PBEsol ΔSCF on r2SCAN+rVV10 geometries predicts that a surface Ru atom (bonded to 6 Al and 4 Ru, and to Si of the adsorbate; level with the adsorbate-free surface's top heavy atom) beside reacted SiCl4 (split into Cl2Si (on Ru) and 2 × Cl (on Al and Ru)) on clean RuAl(110) (surface coverage 1.00 nm⁻²) (remark: its lab check passed, but had no case like this; other products may be lower) has a ΔEB(Ru 3d5/2) relative to the substrate line of 0.32 eV.